Calculated properties

When WGaSr₂O₆ (P2₁/c, No. 14) is calculated with r2SCAN+U, the hole mass (at 4° from the normal to the ab plane) is 4.3 m_e, the hole mass (along b) is 6.6 m_e and the hole mass (at 4° from a) is 8.8 m_e.
When C8H12IN3 (P-1) is calculated with r2SCAN+rVV10, the hole mass (at 7° from a) is 5.1 m_e and the hole mass (at 7° from the normal to the ac plane) is 16 m_e.
We ran r2SCAN+U on MgNiVO₉P₂ (Pnma, No. 62) and found that its hole mass (along b) is 4.2 m_e.
When Bi₄Po₃S₃ (R3m, No. 160) is calculated with r2SCAN+rVV10, the hole mass (in the ab plane) is 0.38 m_e and the hole mass (along c) is 2.6 m_e.
We ran r2SCAN+rVV10 on C₁₆H₁₂CoN₆S₂ (C2/c, No. 15) and found that its hole mass (at 2° from a) is 18 m_e and its hole mass (along b) is 49 m_e.
When Zn3PBr2Cl (Pm) is calculated with r2SCAN+rVV10, the hole mass (along b) is 0.18 m_e, the hole mass (at 18° from [10−1]) is 2.5 m_e and the hole mass (at 21° from [101]) is 2.7 m_e.
When BeNaH₃ (P2₁/c, No. 14) is calculated with r2SCAN meta-GGA, the hole mass (along b) is 1.1 m_e, the hole mass (at 10° from the normal to the bc plane) is 2.6 m_e and the hole mass (at 10° from c) is 10 m_e.
When CsRbGeI4 (I4mm) is calculated with r2SCAN+rVV10, the hole mass (in the ab plane) is 0.087 m_e.
When AgYCaS₃ (C2/m, No. 12) is calculated with r2SCAN meta-GGA, the hole mass (along b) is 0.30 m_e, the hole mass (along c) is 0.67 m_e and the hole mass (normal to the bc plane) is 30 m_e.
We ran r2SCAN+rVV10 on Rb₂IBr₃ (P4₂/nmc, No. 137) and found that its hole mass (along c) is 0.13 m_e.
When C14H19N7 (P-1) is calculated with r2SCAN+rVV10, the hole mass (at 22° from [10−1]) is 6.6 m_e, the hole mass (at 13° from [101]) is 15 m_e and the hole mass (at 19° from [1−10]) is 28 m_e.
When Ti₃Nd₃O₈Se₂ (P2₁/m, No. 11) is calculated with r2SCAN+U, the hole mass (along b) is 11 m_e and the hole mass (along a) is 26 m_e.
We ran r2SCAN meta-GGA on LaAcO₄ (Cm, No. 8) and found that its hole mass (along b) is 2.4 m_e, its hole mass (at 3° from [10−1]) is 2.4 m_e and its hole mass (at 4° from [101]) is 9.9 m_e.
When Na2TlAg3Cl6 (C2/m) is calculated with r2SCAN+rVV10, the hole mass (along c) is 0.41 m_e, the hole mass (along b) is 0.53 m_e and the hole mass (normal to the bc plane) is 8.1 m_e.
When TiCu₃CsSe₄ (P2₁/m, No. 11) is calculated with r2SCAN+rVV10, the hole mass (along b) is 0.52 m_e, the hole mass (at 2° from a) is 0.77 m_e and the hole mass (at 2° from the normal to the ab plane) is 10 m_e.
When CoCs₂F₄ (I4/mmm, No. 139) is calculated with r2SCAN+U, the hole mass (in the ab plane) is 17 m_e.
When Pd₂AgLiF₈ (Cmmm, No. 65) is calculated with r2SCAN meta-GGA, the hole mass (along b) is 1.5 m_e, the hole mass (along a) is 1.6 m_e and the hole mass (along c) is 9.6 m_e.
We ran r2SCAN meta-GGA on TiNb2O7 (P1) and found that its hole mass (along a) is 4.4 m_e.
When Rb2MoAs2O9 (P-1) is calculated with r2SCAN meta-GGA, the hole mass (at 5° from [011]) is 13 m_e, the hole mass (at 13° from [1−11]) is 26 m_e and the hole mass (at 14° from [11−1]) is 49 m_e.
When RbLaPtO3 (C2/m) is calculated with r2SCAN meta-GGA, the hole mass (along b) is 0.89 m_e and the hole mass (along c) is 24 m_e.
We ran r2SCAN+rVV10 on CuIn5Te8 (C2) and found that its hole mass (along a) is 0.27 m_e, its hole mass (along b) is 0.72 m_e and its hole mass (along c) is 2.7 m_e.
When CdLaAsO (P4/nmm, No. 129) is calculated with r2SCAN meta-GGA, the hole mass (in the ab plane) is 0.33 m_e and the hole mass (along c) is 1.6 m_e.
When TlCmTe₂ (R-3m, No. 166) is calculated with r2SCAN+rVV10, the hole mass (in the ab plane) is 0.37 m_e and the hole mass (along c) is 0.22 m_e.
When PbZrSiO5 (C2/c) is calculated with r2SCAN meta-GGA, the hole mass (along b) is 0.79 m_e, the hole mass (at 8° from [101]) is 1.7 m_e and the hole mass (at 2° from [10−1]) is 2.7 m_e.
We ran r2SCAN meta-GGA on AuSr₂N (R3m, No. 160) and found that its hole mass (in the ab plane) is 8.0 m_e and its hole mass (along c) is 9.3 m_e.
We ran r2SCAN+U on La3MnGa5O14 (P321) and found that its hole mass (in the ab plane) is 12 m_e and its hole mass (along c) is 17 m_e.
We ran r2SCAN meta-GGA on SiO2 (Cmce) and found that its hole mass (along a) is 1.2 m_e, its hole mass (along c) is 2.8 m_e and its hole mass (along b) is 10 m_e.
When CuLaCsO₃ (C2/m, No. 12) is calculated with r2SCAN meta-GGA, the hole mass (along b) is 0.29 m_e and the hole mass (at 3° from the normal to the bc plane) is 11 m_e.
We ran r2SCAN meta-GGA on SnMgGeO₅ (C2/c, No. 15) and found that its hole mass (at 6° from [101]) is 1.7 m_e, its hole mass (along b) is 4.2 m_e and its hole mass (along [10−1]) is 5.6 m_e.
When MgSr₂TeO₆ (C2/m, No. 12) is calculated with r2SCAN meta-GGA, the hole mass (along b) is 1.3 m_e, the hole mass (along c) is 1.5 m_e and the hole mass (normal to the bc plane) is 4.8 m_e.
When C₁₀H₁₁BrO₃ (Cc, No. 9) is calculated with r2SCAN+rVV10, the hole mass (at 4° from a) is 4.5 m_e and the hole mass (at 4° from the normal to the ab plane) is 22 m_e.
We ran r2SCAN meta-GGA on AgTeOF₃ (P4₂/n, No. 86) and found that its hole mass (in the ab plane) is 22 m_e and its hole mass (along c) is 0.75 m_e.